Simulation summary

Formula, Space group, Case, Method, Remark, Result
GaN, -, "nearest-neighbor Ca_Ga–Cd_Ga pair, net spin 1 μB at charge -1 and 0 μB at charge -2, in a metastable form at charge -2", HSE06, the pair isn't bound at some charges; such values missed their lab check, emission linewidth at 0 K for electron capture by the -1 charge state 0.38 eV; emission linewidth at 0 K for hole capture by the -2 charge state 0.34 eV
α-quartz SiO2, P3221, "F on O's site next to S on O's site, net spin 1 μB at charge 0 and 0 μB at charge -1, in a metastable form at charge -1", DD-r2SCAN, one charge is never the lowest (negative U); such values missed their lab check, emission linewidth at 0 K for electron capture by the 0 charge state 0.51 eV; emission linewidth at 0 K for hole capture by the -1 charge state 0.66 eV
ZrHfO4, Pc, "point defect Rh_Hf, net spin 1 μB at charge -4 and 0 μB at charge -5, in a metastable form at charge -5", HSE06, it has rearranged away from the named sites; one charge is never the lowest (negative U); the host also self-traps holes; such values missed their lab check, emission linewidth at 0 K for hole capture by the -5 charge state 0.48 eV
monoclinic HfO2, -, "nearest-neighbor N_O–N_O pair, on the O site with 3 Hf neighbours at a mean 2.08 Å and the O site with 3 Hf neighbours at a mean 2.08 Å, net spin 1 μB at charge +3 and 2 μB at charge +2, in a metastable form at charge +3", HISS, it has rearranged away from the named sites; the spin is unsure; such values missed their lab check, emission linewidth at 0 K for electron capture by the +3 charge state 0.61 eV
4H-SiC, -, "nearest-neighbor As_Si–Cl_C pair, on the hexagonal site of C and the hexagonal site of Si, net spin 0 μB at charge +2 and 1 μB at charge +1, in a metastable form at charge +2", HISS, depends on the cell's size; such values missed their lab check, emission linewidth at 0 K for hole capture by the +1 charge state 0.50 eV
Si, -, "nearest-neighbor As_Si–Zn_Si pair, net spin 1 μB at charge 0 and 0 μB at charge -1", HISS, such values missed their lab check, emission linewidth at 0 K for electron capture by the 0 charge state 0.18 eV; emission linewidth at 0 K for hole capture by the -1 charge state 0.14 eV
cubic C, Fd-3m, "point defect Co_C, net spin 1 μB at charge 0 and 2 μB at charge -1", HISS, such values missed their lab check, emission linewidth at 0 K for hole capture by the -1 charge state 0.26 eV
bixbyite Y2O3, -, "point defect Bi_Y, on the Y site with 6 O neighbours at a mean 2.28 Å, net spin 1 μB at charge -1 and 0 μB at charge -2, in a metastable form at charge -2", HISS, one charge is never the lowest (negative U); the host also self-traps holes; such values missed their lab check, emission linewidth at 0 K for hole capture by the -2 charge state 0.44 eV
rutile TiO2, P42/mnm, "vacancy of Ti, net spin 0 μB at charge -2 and 1 μB at charge -3, in a metastable form at charge -3", HISS, one charge is never the lowest (negative U); depends on the cell's size; the host also self-traps holes; such values missed their lab check, emission linewidth at 0 K for hole capture by the -3 charge state 0.66 eV
beta-Ga2O3, -, "nearest-neighbor C_O–V_O pair, on the O site with 3 Ga neighbours at a mean 1.91 Å and the O site with 4 Ga neighbours at a mean 2.01 Å, net spin 0 μB at charge +2 and 1 μB at charge +1, in a metastable form at charge +2", HISS, one charge is never the lowest (negative U); such values missed their lab check, emission linewidth at 0 K for electron capture by the +2 charge state 0.54 eV
monoclinic ZrO2, P21/c, "interstitial N, net spin 0 μB at charge +3 and 1 μB at charge +2", r2SCAN, such values missed their lab check, emission linewidth at 0 K for electron capture by the +3 charge state 0.61 eV